With r2SCAN+rVV10, we obtain for MnRhCl6 in C2 (spins parallel) a net moment of 0.5 μB per atom.

With MS0, we obtain for tetragonal NPuTe in P4/nmm a net moment of 1.2 μB per atom.

With vdW-DF-cx, we obtain for monoclinic HfO6RuSr2 in C2/m (pressure: 10 GPa) a net moment of 0.2 μB per atom.

Calculations on trigonal Au2CoInPd in P3m1 (uniaxial strain ε = -1% along [0001]) with HSE06 yield a net moment of 0.0 μB per atom.

With PBEsol, we obtain for ScTi4Tl5 in P4/mmm a net moment of 0.0 μB per atom.

With rSCAN, we obtain for orthorhombic C2CrLa in Amm2 a net moment of 0.4 μB per atom.

Calculations on hexagonal AlCoFe in P6_3/mmc with PBEsol yield a net moment of 1.0 μB per atom.

Calculations on CoRhAu in P4/nmm with LDA (VWN) yield a net moment of 0.6 μB per atom.

Calculations on hexagonal AlCo5 in P-62m with r2SCAN yield a net moment of 1.4 μB per atom.

With AM05+U, we obtain for rhombohedral CsHoSe2 in R-3m (remark: doubtful: the run may have ended in a false, metastable or unconverged electronic or spin state) a net moment of 1.0 μB per atom.

Calculations on tetragonal BiClNdO4Sb in I4/mmm with v2-sregTM yield a net moment of 0.4 μB per atom.

With PBEsol, we obtain for trigonal Al5CoNi4 in P3m1 (biaxial ε_∥ = -1.2%, (0001) plane) a net moment of 0.1 μB per atom.